Computed values

When a Si–vacancy defect pair (Si_N–V_N) in β-trisilicon tetranitride in P63/m (defect charge -2, N site with CN = 3, host d(N–Si) = 1.73–1.74 Å) is calculated with r²SCAN (remark: such values missed their lab check), the N 1s binding energy shift relative to defect-free bulk in the initial-state approximation (single atom 3.6 Å from the defect centre) is -0.90 eV, the N 1s binding energy shift relative to defect-free bulk in the initial-state approximation (single atom 3.7 Å from the defect centre) is -0.99 eV, the N 1s binding energy shift relative to defect-free bulk in the initial-state approximation (single atom 3.8 Å from the defect centre) is -0.76 eV, the N 1s binding energy shift relative to defect-free bulk in the initial-state approximation (single atom 3.9 Å from the defect centre) is -0.75 eV, the N 1s binding energy shift relative to defect-free bulk in the initial-state approximation (single atom 4.1 Å from the defect centre) is -1.45 eV and the N 1s binding energy shift relative to defect-free bulk in the initial-state approximation (single atom 4.4 Å from the defect centre) is -0.86 eV.

When a H–N defect pair (H_i–N_i) in wurtzite gallium mononitride (q = 0) is calculated with r²SCAN (remark: such values missed their lab check), the N 1s binding energy shift relative to defect-free bulk in the initial-state approximation (single atom 3.3 Å from the defect centre) is 0.01 eV, the initial-state ΔE_B(N 1s), defective minus perfect crystal, for a single atom 3.5 Å from the defect centre (lower signed value of 2 site types there) is 0.09 eV, the initial-state ΔE_B(N 1s) w.r.t. perfect crystal (one atom at r = 3.5 Å from defect center, higher-valued of 2 site types at this r) is 0.18 eV, the N 1s binding energy shift relative to defect-free bulk in the initial-state approximation (single atom 3.7 Å from the defect centre) is -0.34 eV, the N 1s binding energy shift relative to defect-free bulk in the initial-state approximation (single atom 4.0 Å from the defect centre) is 0.17 eV and the N 1s binding energy shift relative to defect-free bulk in the initial-state approximation (single atom 4.3 Å from the defect centre) is -0.35 eV.

We ran r²SCAN on a N–N defect pair (N_i–N_i) in wurtzite aluminium nitride (q = +2) (remark: such values missed their lab check) and found that its initial-state ΔE_B(N 1s), defective minus perfect crystal, for a single atom 0.6 Å from the defect centre (lower signed value of 2 site types there) is 5.92 eV, its initial-state ΔE_B(N 1s) w.r.t. perfect crystal (one atom at r = 0.6 Å from defect center, higher-valued of 2 site types at this r) is 6.06 eV, its N 1s binding energy shift relative to defect-free bulk in the initial-state approximation (single atom 1.7 Å from the defect centre) is 3.00 eV, its N 1s binding energy shift relative to defect-free bulk in the initial-state approximation (single atom 1.8 Å from the defect centre) is 3.30 eV, its ΔE_B(N 1s) relative to the perfect crystal (initial state, mean of 2 atoms 2.8 Å from the defect centre) is 1.01 eV and its ΔE_B(N 1s) relative to the perfect crystal (initial state, mean of 2 atoms 3.0 Å from the defect centre) is 0.91 eV.